We ran r²SCAN on normal spinel Mg2SnO4 (Fd-3m) and found that its bulk modulus is 158 GPa.